{"compound": "wurtzite AlN", "space_group": "P63mc", "system": "Ti on Al's site next to interstitial H, charge +1, spin 1/2, about Cs symmetry, nucleus: Al with 4 N at 1.86 to 1.98 Å and 1 H at 2.08 Å, 3.07 Å from the atom with the most spin", "method": "HSE06 hybrid DFT", "remark": "this charge is never the stable one; the isotropic part lacks core polarization", "a_iso(²⁷Al) [MHz]": 7.71, "²⁷Al anisotropic hyperfine constant b (A∥ = a + 2b) [MHz]": 0.49}
{"compound": "near-interface Si dangling bond backed by three Si, Al2O3 on Si(001)", "system": "0.5 Å into the Si from interface 2, the lower (001) face of Si against Al2O3, total charge 0, reaction: Si-H + H2O → Si-OH + H2", "method": "r2SCAN meta-GGA", "remark": "one path at one site in one model; not checked against measurements", "back-reaction barrier, Eb,rev [eV]": 2.15}
{"compound": "H loss from cyclic CH2CH2CH2CH2CH2* to cyclic CH2CH2CH2CH2CH* and adsorbed H on Al-terminated Ni2Al3(10-11)", "method": "rev-vdW-DF2", "remark": "not checked against measurements", "ΔE of reaction with adsorbates at infinite separation [eV]": -0.48}
{"compound": "atomic H on Me-amd/Ir(111) (2.5 Me-amd per nm²)", "system": "1.61 nm² cell, Me-amd: N,N'-dimethylacetamidinate", "method": "rev-vdW-DF2", "net atoms-in-molecules (AIM) charge of the adsorbate [e]": -0.12, "adsorption-induced work function shift Δφ [eV]": 0.00, "highest harmonic wavenumber of the adsorbate [cm⁻¹]": 2107}
{"compound": "amorphous In-Ga-Zn oxide (In:Ga:Zn = 2:1:3)", "system": "Zn atom (bonded to 3 O at 1.89 to 1.93 Å), defect-free, quenched sample 7", "method": "r2SCAN meta-GGA", "remark": "such values missed their lab check; a learned potential made the glass", "C_Q(⁶⁷Zn) [MHz]": 51.9, "quadrupolar asymmetry parameter ηQ": 0.06}
{"compound": "monoclinic HfO2 (P21/c) alloyed with Mg and W at 3.12% and 3.12% of the metal sites, respectively", "system": "relaxed lattice parameters and positions (zero stress), one Hf30MgWO64 SQS, no configurational averaging", "method": "r2SCAN+rVV10", "remark": "not checked against measurements", "energy above the polar orthorhombic phase (Pca2_1) [meV per formula unit]": -42.8}
{"compound": "orthorhombic TiSi2 (titanium silicide)", "space_group": "#63", "system": "diffusion of interstitial phosphorus, P displacing Si from its lattice site at rest, top saddle point for migration within (010), 4 Si + 1 Ti neighbours, Si host atoms off their ideal sites", "method": "r2SCAN meta-GGA", "q_Bader(P) [e]": -1.64, "P Bader volume [Å^3]": 17.7}
{"compound": "gaseous SiH3(hfac)", "system": "name: (hexafluoroacetylacetonato)silane", "method": "binary-encounter-Bethe (BEB) theory on G0W0 levels//ωB97X-D3(BJ)", "remark": "not checked against measurements", "E(σ_max) for electron-impact ionization [eV]": 100}
{"compound": "Si3H8* → SiH3SiHSiH3* + H* on the Si-terminated CoSi2(111) surface with 3.6 CO/nm² preadsorbed", "system": "A = 1.12 nm²", "method": "rev-vdW-DF2", "remark": "this method missed its lab check on clean surfaces' barriers; any barrier to entering the layer is left out", "transition-state energy relative to the gas-phase reactant [eV]": 0.01}
{"compound": "monoclinic (P21/c) Hf0.5Zr0.5O2 with Ba on 6.25% of the cation sites and Nb on 12.5% of the cation sites", "system": "stress-free, one quasi-random Hf13Zr13Nb4Ba2O64 cell", "method": "HSE06 hybrid DFT", "remark": "not checked against measurements; the monoclinic phase is strongly distorted", "pseudocubic lattice parameter, shortest axis [Å]": 5.159, "median of the three pseudocubic lattice parameters [Å]": 5.203, "longest pseudocubic lattice parameter [Å]": 5.429}
{"compound": "Zn_6/β-Mo2N(001) (bare surface)", "system": "minimum-energy piled-up or vertical arrangement", "method": "DFT (PBEsol)", "shortest Zn-Zn distance in the cluster [Å]": 2.54, "d_min to surface N [Å]": 2.12, "total Bader charge of the cluster [e]": -0.18, "cluster-projected net spin moment, Hirshfeld scheme [μ_B]": 0.0, "adhesion energy of the cluster to the support, without cluster relaxation energy (positive = attractive) [eV]": 8.27}
{"compound": "α-AlF3(11-20)", "system": "ligand transfer F* + BCl3 → Cl* + BFCl2, which hands Cl to a top Al atom (originally bonded to 5 F), 1.39 nm² cell", "method": "r2SCAN+rVV10", "remark": "not checked against measurements", "initial-state adsorption energy E_ads (negative values indicate binding) [eV]": -1.31, "net reaction energy including product desorption, relative to the separated reactants [eV]": -0.33, "final-state energy before desorption, relative to the separated reactants [eV]": -1.06, "product desorption energy [eV]": 0.73}
{"compound": "bare (001)-oriented monoclinic WO3 surface", "system": "ordered monolayer of the carboxylic acid C8H8O2 (R-COOH → RCOO* + H*, R = benzyl, H* on a surface anion), 1.84 molecules/nm², 1 per cell", "method": "r2SCAN+rVV10 on rev-vdW-DF2 geometries", "remark": "not checked against measurements; protons moved, so the layer isn't quite the equation's product", "per-molecule reaction energy ΔEr (from the uncoated surface and gaseous reactant, ΔEr < 0 favorable) [eV]": -1.72}
{"compound": "interstitial oxygen near the interface between amorphous HfO2 and the underlying amorphous Al2O3", "system": "within the a-Al2O3 film, 0.3 Å away from interface no. 2, (2 Al, 1 Hf)-coordinated at net charge 0, (2 Al, 1 Hf)-coordinated at net charge -2", "method": "HSE06 hybrid DFT", "remark": "one site in one model; a metastable level; this method missed its lab check; includes rebonding", "vertical charge transition level above the VBM of amorphous HfO2 (charge -1 → 0) [eV]": -0.11, "E_relax after vertical transition (-1 → 0) [eV]": 2.65, "mass-weighted displacement ΔQ between charge states 0 and -1 [amu^½ Å]": 4.1}
{"compound": "HCHO* → CH2* + O* reaction on toluene-precovered (1.1 toluene/nm²) Mo(110)", "system": "A = 1.75 nm²", "method": "r2SCAN+rVV10//rev-vdW-DF2", "remark": "the same calculation in rev-vdW-DF2 missed its lab check on clean surfaces' barriers", "activation energy from the adsorbed reactant [eV]": 0.45, "transition-state energy relative to the separately adsorbed products [eV]": 2.11}
{"compound": "clean (110) surface of InP", "system": "surface In atom (bonded to 3 P, and to C of the adsorbate; level with the adsorbate-free surface's top heavy atom) beside the adsorbed product of the step InMe3 → InMe2* + Me*, adsorbed at an areal density of 0.68/nm²", "method": "PBEsol ΔSCF on r2SCAN+rVV10 geometries", "remark": "its lab check passed, but had no case like this; the product may have lower forms", "indium 3d5/2 core-electron binding energy shift (ΔCEBE) from the same level in the substrate [eV]": -0.34}
{"compound": "HfZrO4", "space_group": "Pc", "system": "N on O's site, on the O site with 2 Hf + 2 Zr neighbours at a mean 2.19 Å, net spin 1 μB at charge +4 and 0 μB at charge +3", "method": "DD-r2SCAN", "remark": "it has rearranged away from the named sites; one charge is never the lowest (negative U); the host also self-traps holes; such values missed their lab check", "vertical emission energy for recombination of a valence band hole with the defect in charge state +3 [eV]": 0.06, "vertical photoionisation energy for hole release from charge state +4 [eV]": 3.01}
{"compound": "second intermediate species formed when an aqueous H2PO4⁻ ion breaks the silicon–oxygen bond of the SiO2 model compound Si(OSiH3)2(OH)-OH", "system": "3 further explicit waters, etchant at 1 mol/L, associative path; at this point: adduct", "method": "B3LYP-D4/C-PCM", "r(Si–O_leaving) [Å]": 2.013}
{"compound": "alpha-Al2O3", "system": "yttrium–hydrogen defect pair (Y_Al–H_i), charge 0, spin 1/2, about C1 symmetry, nucleus: O with 4 Al at 1.85 to 1.98 Å and 1 H at 2.06 Å, 2.06 Å from the atom with the most spin", "method": "HSE06 hybrid DFT", "remark": "this charge is never the stable one", "isotropic hyperfine parameter a for ¹⁷O [MHz]": -38.3, "A_dip(¹⁷O) (A∥ = A_iso + 2A_dip) [MHz]": -8.99, "¹⁷O CQ [MHz]": 2.25, "electric field gradient asymmetry parameter": 0.64, "N↑ − N↓ in the atom's Voronoi cell [electrons]": 0.049, "s-orbital spin population in the atom's PAW sphere [electrons]": 0.005}
{"compound": "interstitial Au atom in amorphous hydrogenated silicon nitride, a-SiN:H, containing 20 at.% H", "system": "charge q = -1, EF − E_VBM = Eg/2, mean of the per-cell minimum-energy sites", "method": "HSE06 on r2SCAN geometries", "remark": "not checked against measurements; the glass is a bond-switching model", "solution energy referenced to the isolated Au atom [eV]": -1.24}
{"compound": "luzonite Ga0.75Al0.25As", "system": "substitutional lanthanum impurity at the gallium site, ordered alloy", "method": "HSE06 hybrid DFT", "only stable charge state [e]": 0.00}
{"compound": "Si dangling bond backed by two O and one Si near the SiO2/Si(001) interface (model 2)", "system": "0.9 Å into the amorphous SiO2 from interface 1, total charge 0, reaction: Si-H + NH3 → Si-NH2 + H2", "method": "r2SCAN meta-GGA", "remark": "one path at one site in one model; not checked against measurements", "activation energy of the forward reaction [eV]": 1.22, "back-reaction barrier, Eb,rev [eV]": 0.77, "energy of reaction (final minus initial state) [eV]": 0.46}
{"compound": "the aqueous cleavage of the Mo-O bond of MoO2(OH)-OMoO2OH (a cluster model of MoO3) by F⁻", "system": "2 further explicit waters, etchant at 1 mol/L, a path on which the metal first binds the new group", "method": "LC-ωPBE-D3(BJ)/SMD//B3LYP-D4", "remark": "this method missed its lab check; the metal has fewer neighbors than in many solids, so may react far more easily than its film; the metal may hold too few waters; ωB97M-V's barriers on metals are below measured ones; forms with a further bridge, which can be much lower, were left out", "effective activation Gibbs energy at 25 °C (maximum rise above the lowest preceding minimum, reactants included) [kJ/mol]": 41.8, "decadic logarithm of the Eyring–Polanyi rate per bond in s⁻¹ at 25 °C with etchant at 1 mol dm⁻³": 5.5}
{"compound": "α-cristobalite SiO2(101) with 4.9 single silanols per nm²", "system": "reaction O-H* + Mg(EtCp)2 → O-Mg(EtCp)* + EtCpH (first ligand exchange), 1.63 nm² cell", "method": "HSE06-D3(BJ)//r2SCAN+rVV10", "theoretical initial band gap Eg of the thin slab with its surface states [eV]": 7.75, "E_HOMO (slab, vs. vacuum, before reaction) [eV]": -9.20, "slab ε_LUMO referenced to the vacuum level (before reaction) [eV]": -1.44, "theoretical band gap of the thin slab after the reaction step (surface states included, any gas-phase product removed) [eV]": 5.05, "ε_HOMO of the product slab relative to the vacuum level after removal of any volatile product [eV]": -6.43, "energy of the slab's lowest unoccupied state relative to the vacuum level after reaction and removal of any gas-phase product [eV]": -1.38}
{"compound": "RuCl2(CO)3(a) → RuCl2(CO)2(a) + CO(a) on Al-terminated RuAl(100) with 1.9 adsorbed CH3CH(CH2)CH3 per nm²", "system": "A = 1.07 nm²", "method": "rev-vdW-DF2", "remark": "this method missed its lab check on clean surfaces' barriers", "transition-state energy relative to the gas-phase reactant [eV]": -3.60, "ΔETS relative to the clean surface (gas-phase reference for both) [eV]": 0.13}
{"compound": "antiparallel bilayer of H-WTe2 on GaS midway between AbbA BaB and AbbA CbC stacking", "system": "bottom-up stacking notation, uppercase anions, strained into a commensurate 1×1 cell", "method": "rev-vdW-DF2", "remark": "not checked against measurements; sensitive to the choice of valence shells", "energy with respect to the AbbA BaB stacking configuration [meV per unit cell]": 21.03, "van der Waals gap (distance between facing atomic planes) [Å]": 3.440}
{"compound": "amorphous oxide of In and Ga in the atomic ratio 1:1", "system": "O atom (bonded to 1 In and 2 Ga; 2.57 Å from the defect) at an O vacancy holding one H (charge -1; as H on metal; the missing O was bonded to 2 In and 2 Ga; nearest metals Ga at 1.9 Å, In at 2.1 Å, In at 2.2 Å, Ga at 2.3 Å and Ga at 3.6 Å)", "method": "r2SCAN meta-GGA", "remark": "not checked against measurements; a learned potential made the glass; metals trap two of the electrons, and in HSE06 such forms are almost never as stable as charge +1; without the cell's charged background, about 0.2 eV higher per unit of positive charge; with the core hole its sign may differ", "initial-state O 1s core-level binding energy shift relative to the O average in the defect-free film [eV]": -0.24, "initial-state O 1s core-level binding energy shift relative to the same atom in the defect-free structure [eV]": -0.35}
{"compound": "amorphous In2O3", "system": "O atom (bonded to 4 In; 3.84 Å from the defect) at an O vacancy holding one H (charge -1; as H on metal; the missing O was bonded to 3 In; nearest metals In at 1.7 Å, In at 1.9 Å, In at 2.2 Å, In at 3.3 Å and In at 3.7 Å)", "method": "LAK on r2SCAN geometries", "remark": "such values missed their lab check; a learned potential made the glass; the structure isn't a minimum in HSE06; it may ionize in a larger cell; metals trap two of the electrons, and in HSE06 such forms are almost never as stable as charge +1", "oxygen-17 quadrupolar coupling C_Q [MHz]": -1.85}
{"compound": "diamond cubic Si", "system": "platinum–selenium defect pair (Pt_Si–Se_Si), charge-state-specific ground-state geometry", "method": "r2SCAN meta-GGA", "relaxation volume at charge +1, Fermi level at the top of the valence band [Å^3]": 2.9, "V_rel (q = +1, EF = CBM) [Å^3]": 0.1, "min. slope of formation energy vs. (001) biaxial tensile strain across orientational variants of the defect, q = +1, EF = VBM [meV/%]": -70, "maximum dE_f/dε over defect orientations for biaxial tensile strain in the (001) plane, q = +1, EF at the VBM [meV/%]": 1, "strain derivative of the defect formation energy for uniaxial stress along [110] (tensile strain positive), charge state +1, EF at the VBM, minimum over defect orientations [meV/%]": -58, "max. dE_f/dε over orientations (uniaxial stress ∥ [110], tensile ε > 0, q = +1, EF = E_VBM) [meV/%]": 59}
{"compound": "an extra Mn atom in amorphous Si3N4", "system": "charge +2, mean over cells' lowest sites", "method": "r2SCAN meta-GGA", "remark": "this method missed its lab check; a learned potential made the glass; the guest binds to a flaw of the glass in some cells", "nearest-neighbor distance of Mn [Å]": 2.03}
{"compound": "the reaction Al(C2H5)* → Al* + C2H5* on Al/Cu-terminated η2-CuAl(001) (axes b < c < a)", "method": "harmonic transition-state theory on rev-vdW-DF2", "remark": "this method missed its lab check on barriers", "log10 kf(200 °C) in s⁻¹": 8.7, "log10 kf(300 °C) in s⁻¹": 9.3, "log10 kf(400 °C) in s⁻¹": 9.7, "log₁₀(k_−1/s⁻¹), reverse step, per site with θ = 1 for each reacting adsorbate, T = 300 °C": 7.8}
{"compound": "amorphous oxide of Ga and Zn in the atomic ratio 1:5", "system": "O atom (bonded to 1 Ga and 2 Zn; 3.78 Å from the defect) at an O vacancy with one H 2.5 Å away (charge -1; as H on metal; the missing O was bonded to 1 Ga and 3 Zn; the metals nearest to the vacant site are Ga at 1.6 Å, Zn at 1.6 Å, Zn at 1.7 Å, Zn at 2.5 Å and Ga at 3.2 Å)", "method": "r2SCAN meta-GGA", "remark": "not checked against measurements; a learned potential made the glass; metals trap two of the electrons, and in HSE06 such forms are almost never as stable as charge +1; without the cell's charged background, about 0.2 eV higher per unit of positive charge; with the core hole its sign may differ", "initial-state O 1s core-level binding energy shift relative to the O average in the defect-free film [eV]": -0.22, "initial-state O 1s core-level binding energy shift relative to the same atom in the defect-free structure [eV]": -0.04}